DFT results

According to DFT-HSE06, Sn2Si2Ge in R3m (-2.4% uniaxial strain along [0001], other dimensions held) has an energy relative to the unstrained cell of 6.924 meV/atom and a uniaxial stress, positive in tension of -3.562 GPa.
According to DFT-r2SCAN, anatase TiO2 in I41/amd (+1.5% uniaxial strain along [110], other dimensions held) has an energy relative to the unstrained cell of 2.273 meV/atom and a uniaxial stress, positive in tension of 4.695 GPa.
At the DFT-r2SCAN level, BeHgS$_2$ in Cm, monoclinic ((001)-plane biaxial strain: +1.5%) shows an energy relative to the unstrained cell of 2.889 meV/atom and a mean in-plane stress, positive in tension of 1.565 GPa.
At the SevenNet-0 (machine-learned potential) level, CdCuOS in P4/nmm, tetragonal ((100)-plane biaxial strain: +1.5%) shows an energy relative to the unstrained cell of 2.468 meV/atom and a mean in-plane stress, positive in tension of 1.667 GPa.
At the PBEsol+D3(BJ) level, silver aluminum selenide in P-4m2, tetragonal ((001)-plane biaxial strain: -0.75%) shows an energy relative to the unstrained cell of 0.481 meV/atom and a mean in-plane stress, positive in tension of -0.440 GPa.
At the DFT-r2SCAN level, CsLi2BiBr6 in R-3 (+1% biaxial strain in the (10-10) plane, other dimensions held) shows an energy relative to the unstrained cell of 0.641 meV/atom and a mean in-plane stress, positive in tension of 0.268 GPa.
According to DFT-PBEsol, Y2O2Te in I4/mmm (+0.8% uniaxial strain along [100]) has an energy relative to the unstrained cell of 0.615 meV/atom and a uniaxial stress, positive in tension of 1.391 GPa.
According to PET-MAD-S 1.6 (machine-learned potential), AlInN$_3$Sc in P3m1, trigonal ([1-100] axis strained uniaxially by -2.25%) has an energy relative to the unstrained cell of 6.172 meV/atom and a uniaxial stress, positive in tension of -8.385 GPa.